Calculated properties

compound & space group & system & method & remark & result \\
\hline
Nb2SeC & Imm2 & on the lattice of Nb2SC & PBEsol & - & DOS at the Fermi level 0.196 states/eV per atom; Fermi velocity averaged over the Fermi surface 4.147 10⁵ m/s \\
orthorhombic Zr4TaNbMo2N8 & Fmm2 & +2% biaxial strain in the (001) plane & PET-MAD-S 1.6 (machine-learned potential) & - & volume 11.4 Å3/atom \\
orthorhombic Ag3Cu3Sn2 & Pmm2 & +1% biaxial strain in the (001) plane & LDA & doubtful & strain-induced change in total energy 1.272 meV atom⁻¹ \\
rhombohedral NiAg & R-3m & - & r²SCAN & - & DOS at the Fermi level 0.966 states/eV per atom; Fermi velocity averaged over the Fermi surface 3.412 10⁵ m/s \\
manganese(II) iodide & - & 2D form & r²SCAN & - & frequency of the lowest Γ-point optical mode (negative values denote imaginary frequencies) 60.02 cm⁻¹ \\
platinum diselenide & - & 2D form & PBE & - & computed lowest direct bandgap 1.505 eV \\
trigonal Ga2TeSe & P3m1 & -0.8% biaxial strain in the (0001) plane & LDA & - & strain-induced change in total energy 1.185 meV atom⁻¹; mean in-plane stress (negative in compression) -0.857 GPa \\
ZrSnSe4 & I-4 & - & PBEsol & - & volume 30.1 Å3/atom \\
tetragonal Hf2Ti2NbN5 & I4mm & - & PET-OMat-S (machine-learned potential) & - & elastic stiffness constant C44 85.22 GPa; Poisson's ratio (Voigt–Reuss–Hill average) 0.291; polycrystalline longitudinal sound velocity 6.753 km/s; transverse wave speed c_T in a polycrystalline solid 3.664 km/s; elastic Debye temperature θ_D 549.9 K \\
monoclinic Sn4SOSeTe & Pm & - & rVV10 & - & volume 28.1 Å3/atom \\
trigonal Ni2In3 & P-3m1 & - & PBEsol & - & average DOS within approximately ±0.2 eV of the Fermi level 0.333 states/eV per atom \\
orthorhombic V8N5 & Cmmm & - & PBE & - & E_f -0.94 eV/atom \\
orthorhombic ZrTiSi4 & F222 & +2.4% biaxial strain in the (001) plane & r²SCAN & - & average DOS within approximately ±0.2 eV of the Fermi level 0.342 states/eV per atom \\
monoclinic Ge2Si3O10 & C2 & - & MACE-MPA-0 (machine-learned potential) & - & E_f -2.48 eV/atom \\
orthorhombic Mo2VReS8 & Pmm2 & +2.4% biaxial strain in the (010) plane, other dimensions held & PBE+D3(BJ) & - & computed bandgap 0.00 eV \\
CrB-type SrSi & Cmcm & -1.2% biaxial strain in the (100) plane & PBE & - & distance from Sr to its farthest first-shell neighbor 4.003 Å; out-of-plane strain normal to (100) 0.779 % \\
L12 LaPb3 & Pm-3m & - & PBE+D3 & doubtful & Fermi velocity averaged over the Fermi surface 5.627 10⁵ m/s \\
trigonal TiMo3N4 & P-3m1 & -2% biaxial strain in the (0001) plane & LDA & - & a 2.755 Å; c-axis length 11.21 Å; D_calc 8.829 g/cm3; mean nearest-neighbor separation 2.107 Å; shortest Ti–X distance (X in the first shell) 2.128 Å; distance from Ti to its farthest first-shell neighbor 2.128 Å \\
orthorhombic AuAg3 & Cmmm & +2.4% shear strain between [010] and [100] & LDA & - & average DOS within approximately ±0.2 eV of the Fermi level 0.276 states/eV per atom; strain-induced change in total energy 1.403 meV atom⁻¹; shear stress 1.127 GPa \\
WCo3PtNi3 & P-4m2 & +2% uniaxial strain along [110] & r²SCAN & - & average DOS within approximately ±0.2 eV of the Fermi level 0.734 states/eV per atom; spin polarization near the Fermi level -21.87 %; largest atomic spin magnetic moment 1.723 Bohr magnetons; strain-induced change in total energy 3.007 meV atom⁻¹; σ (uniaxial, tension positive) 4.182 GPa \\
trigonal WNbS2Te2 & P3m1 & - & PBE & - & DOS at the Fermi level 0.772 states/eV per atom \\
hexagonal WSeTe & P-6m2 & +0.75% biaxial strain in the (0001) plane & r2SCAN+D3(BJ) & - & hole eff. mass (directional harmonic avg.) 0.611 m_e; strain-induced change in total energy 1.665 meV atom⁻¹; mean in-plane stress (negative in compression) 1.494 GPa \\
cubic BST50 & Fm-3m & -3% uniaxial strain along [111] & CHGNet 0.3.0 (machine-learned potential) & without LO-TO splitting & highest optical phonon frequency at Γ 792 cm⁻¹ \\
hexagonal LiCdC12 & P6/mmm & - & PBE & doubtful & volume 14.0 Å3/atom \\